{"formula": "(010)-oriented orthorhombic HgCd2SeTe2 surface", "sg": "Cmc21", "case": "t_film = 11.7 Å", "xc": "HSE12", "computed Eg [eV]": 1.94}